Calculated properties

a Ge monovacancy in the vicinity of the Si₀.₅Ge₀.₅(001)/SiO₂ interface with Si₀.₅Ge₀.₅ epitaxially strained to Si (2.1 Å into the Si0.5Ge0.5 from interface 1, at a site bonded to 2 Ge + 2 Si, Fermi level at the VBM of Si0.5Ge0.5, against Ge) was studied in HISS (remark: one site in one model; the defect moves or rebonds away from this site; includes a wider rearrangement of the stack; its rebonding leaves an atom further out short of a bond; not checked against measurements), where its formation energy (charge 0) equals 2.03 eV. the reaction Mo(N(CH3)2)4* → Mo(N(CH3)2)3* + N(CH3)2* on Mo(110) precovered with 11.4 Si per nm² (1.75 nm² cell) was studied in r2SCAN+rVV10//rev-vdW-DF2 (remark: the same calculation in rev-vdW-DF2 missed its lab check on clean surfaces' barriers; includes a transfer of charge that depends on the cell, and is probably overstated; the surface itself rearranges; DFT didn't follow the whole path), where its activation barrier from the adsorbed reactant equals 0.26 eV. Within PBE0-D3(BJ) on r2SCAN+rVV10 geometries, the reaction Si-CH3 + CH3OH → Si-OCH3 + CH4 of one molecule with one Si-CH3 bond in amorphous organosilicate dielectric (SiCOH) containing one -CH3 group per silicon atom (simulated as Si₂₂C₂₂O₃₃H₆₆) (at one 1.86 Å bond picked as typical, with the attacked Si bonded to 2 O and 2 C, and the leaving C to 3 H and 1 Si at angles of 110°, 111° and 112° to the bond) (remark: the same calculation in r2SCAN+rVV10 missed its lab check on reaction energies; the glass is a bond-switching model) is found to have a reaction energy (from the free gas and the empty glass, with the by-product removed to the gas, negative if favourable) of -1.19 eV. Within PBEsol ΔSCF on r2SCAN geometries, a complex of germanium incorporated on the aluminum sublattice and silicon incorporated on the aluminum sublattice in wurtzite AlN (charge -2, atom: N with 1 Si at 1.65 Å and 2 Al at 1.82 to 1.83 Å, 1.7 Å from the defect) (remark: such values missed their lab check) is found to have a core-level N 1s binding-energy shift (relative to the perfect crystal) of -1.85 eV. Iron incorporated on the aluminum sublattice in TiAlN₂ in I4₁/amd (an ordered alloy) was studied in r²SCAN, where its Bader charge of Fe equals 1.17 e, its magnetic moment of Fe equals 3.22 μB, its relaxation volume equals 1.9 Å³ and its shortest Fe-N distance equals 2.08 Å. Within r2SCAN+rVV10, GaN with dual cation substitution by Zn (8.33%) and Zr (8.33%) in the layered-hexagonal (h-BN-type) phase, layers held planar (clamped to the wurtzite phase's (0001) plane at -2% biaxial strain, one quasi-random Ga40Zn4Zr4N48 cell) (remark: not checked against measurements) is found to have an energy relative to the wurtzite film of 551.0 meV per formula unit. Within DFT-LDA, polar orthorhombic (Pca21) HfO2 with Ca on 6.25% of the cation sites and compensating vacancies on 3.12% of the O sites ((001) film at 0% biaxial strain, one quasi-random Hf30Ca2O62 cell, uniform polarization reversal with oxygen crossing the cation planes, through Pbcm) (remark: not checked against measurements) is found to have a switching barrier of 156.2 meV per formula unit, an energy of the reversed state relative to the start, with the dopants left in place of -0.1 meV per formula unit and a spontaneous polarization (half the charge switched along c) of 64.4 μC/cm². Within r2SCAN + harmonic transition-state theory, S migration by the interstitial mechanism in RhAl in Pm-3m (under 1 bar of S2, as if the solution stayed dilute and no compound formed) (remark: not checked against measurements; the small cell strains the interstitial, raising its energy; the small cell strains the saddle, raising its energy) is found to have a log10 of the permeability in atoms/(m s) (100 °C) of -60.4, a log10 of the permeability in atoms/(m s) (400 °C) of -25.7 and a log10 of the permeability in atoms/(m s) (800 °C) of -9.5. Within HSE06-D3(BJ)//r2SCAN+rVV10, the reaction O-H* + SiCl4 + NMe3 → O-SiCl3* + NMe3·HCl (first ligand exchange) on α-cristobalite SiO2(101) with 4.9 single silanols per nm² (1.63 nm² cell) is found to have a theoretical gap of the thin slab with its surface states (before the step) of 7.75 eV, a highest occupied level of the slab (before the step, relative to vacuum) of -9.19 eV, a lowest unoccupied level of the slab (before the step, relative to vacuum) of -1.44 eV, a theoretical gap of the thin slab with its surface states (after the step, with any gaseous product gone) of 7.54 eV, a highest occupied level of the slab (after the step, with any gaseous product gone, relative to vacuum) of -9.02 eV and a lowest unoccupied level of the slab (after the step, with any gaseous product gone, relative to vacuum) of -1.48 eV. A complex of aluminum incorporated on the silicon sublattice and fluorine in an interstitial position in 4H-SiC (4H polytype, charge 0, on the Si site with 4 C at 1.88 to 1.89 Å, atom: F with 1 C at 1.46 Å and 1 Al at 1.72 Å, part of the defect) was studied in HSE06 ΔSCF on r2SCAN geometries (remark: such values missed their lab check, which had only other elements), where its core-level F 1s binding-energy shift (relative to F on C's site at charge +1) equals -0.41 eV. Within PBEsol on rescaled r2SCAN geometries, N trapped at a vacancy of Al in Ni3Al in Pm-3m (N next to 5 Ni, one Ni atom moved from its own site to a site of Al) (remark: not checked against measurements; run without spin, though r2SCAN would give the crystal moments) is found to have a binding energy of interstitial N to the vacancy (positive if they attract, without zero-point energy) of 0.54 eV and a binding energy of interstitial N to the vacancy (positive if they attract, with zero-point energy from r2SCAN) of 0.55 eV. Pd in place of one Ru atom 0.7 Å below the Ru(10-10) surface was studied in BEEF-vdW on rescaled rev-vdW-DF2 geometries (remark: the same calculation in rev-vdW-DF2 missed its lab check on pure metals), where its substitution energy (Pd taken from solid Pd, Ru returned to solid Ru) equals 0.08 eV and its segregation energy (from the like site 4.6 Å deep, negative if this site is favored) equals -0.44 eV. the formation of RuH(dmbd)(SH)(CO)₂ by gas-phase oxidative addition of H₂S to Ru(dmbd)(CO)₂ (dmbd: 2,3-dimethylbutadiene) was studied in ωB97M-V//ωB97X-D3(BJ) (remark: this method missed its lab check on transition metals' reaction enthalpies; a species has a lower, rearranged form; the path may end in a higher isomer of the product), where its reaction enthalpy at 298 K equals -81.9 kJ/mol, its Gibbs energy of reaction at 100 °C and 1 bar equals -21.9 kJ/mol, its Gibbs energy of reaction at 200 °C and 1 bar equals -6.0 kJ/mol, its Gibbs energy of reaction at 300 °C and 1 bar equals 9.7 kJ/mol and its Gibbs energy of reaction at 400 °C and 1 bar equals 25.2 kJ/mol. Within LAK on r2SCAN geometries, InGaZnO4 (R3m) with Br on 2.78% of the O sites (1.4×10²¹ cm⁻³) (crystal with Ga and Zn in separate layers, periodic array of neutral dopants, site beside 1 Ga and 3 Zn, at the undoped r2SCAN lattice, site symmetry m, no spin-orbit coupling) (remark: the same calculation in HSE06 missed its lab check) is found to have a theoretical change in the band gap (undoped host with as many electrons in jellium) of 0.017 eV, a rise of the absorption edge (undoped host with as many electrons in jellium) of 1.343 eV, an optical effective mass (undoped host with as many electrons in jellium) of 0.465 m_e and a unscreened plasma energy (undoped host with as many electrons in jellium) of 2.01 eV. Within HSE, a complex of magnesium incorporated on the zirconium sublattice and titanium incorporated on the zirconium sublattice in monoclinic ZrO₂ (charge -1, spin 1/2, about C1 symmetry, nucleus: O with 3 Zr at 2.03 to 2.18 Å, 2.93 Å from the atom with the most spin) (remark: this charge is never the stable one) is found to have an isotropic ¹⁷O hyperfine coupling a of -3.61 MHz, an axial ¹⁷O hyperfine coupling b (A∥ = a + 2b) of -4.05 MHz, a quadrupole coupling eQVzz/h of ¹⁷O of -0.89 MHz, a field-gradient asymmetry η of 0.53, a net spin on the atom (in its Voronoi cell) of 0.022 electrons and a net s spin on the atom (in its PAW sphere) of 0.001 electrons. The Ni-H pair (Ni on Cu's site and interstitial H) in Cu in Fm-3m (108-site supercell, 1.64 Å apart, sharing 4 host neighbours, H beside 5 Cu) was studied in PBEsol on rescaled r2SCAN geometries (remark: not checked against measurements), where its binding energy (positive if they attract) equals 0.179 eV.